r²SCAN+rVV10 gives NaPuSn2Cl8 (P-1) an electron mass (along [1−10]) of 5.6 m_e.
DFT-r2SCAN predicts that Sr2Y2Si2O (I4/mmm) has an absorption of a small sphere in water (400 to 700 nm) of 17 μm²/μm³ and an absorption of a small sphere in water (700 to 1350 nm) of 5.1 μm²/μm³.
DFT-r2SCAN predicts that CaEuH2Cl2 (P4mm) has a site moments (Eu) of 6.69 μB.
DFT-HSE06 predicts that Mg3P2 (P-3m1) has a calculated least direct gap of 2.61 eV and a calculated band gap with spin-orbit coupling of 1.86 eV. Measurements on Mg3P2 (Ia-3) find a band gap of 1.6 eV (approximate value).